Computed values

r2SCAN+U gives Li2FeO3 [C2/m] a mean atomic volume of 8.6 A^3/atom. r2SCAN+rVV10 gives AgCu2ZrCl8 [P-1, no. 2] a mean atomic volume of 23.5 A^3/atom. r2SCAN predicts that ScCuZn2 [Cmcm, no. 63] has a mean atomic volume of 15.5 A^3/atom. r2SCAN+rVV10 predicts that Ba2As3 [P2_1/c, no. 14] has a mean atomic volume of 30.8 A^3/atom.